## Ga4AsSb3 in I-42m
PBEsol+D3 results
E_form: -0.17 eV atom⁻¹

## ZnIn3SbTe4 in P1
r²SCAN+D3(BJ) results
E_form: -0.42 eV atom⁻¹

## ZrMnPt in P4/nmm
PBEsol results
remark: not the ground state
lowest zone-center optical phonon frequency (negative if imaginary): 73.21 cm⁻¹

## CsCdP in P63/mmc
r²SCAN results
electron effective mass: 0.08 m_e

## Sc2SnTe in C2/m
r²SCAN results
calculated energy band gap: 0.00 eV

## Ba3Lu4O9 in R32, +3.6% shear, axes [11-20] and [1-100]
PBEsol results
lowest zone-center optical phonon frequency (negative if imaginary): 17.14 cm⁻¹
mean clamped-ion dielectric constant: 4.424
static refractive index n(0) averaged over directions: 2.103

## Nb5Fe in P4/mmm, biaxial ε∥ = -0.8%, (001) plane
HISS results
net magnetic moment μ: 0.04 μB per atom

## Zn4SSe3 in I-42m, [001] axis strained uniaxially by +2%
r²SCAN+rVV10+SOC results
calculated direct band gap: 1.895 eV